Calculated properties

r2SCAN meta-GGA predicts that Cu2HgSiS4 in I-42m has a heat of formation of -0.5 eV atom⁻¹.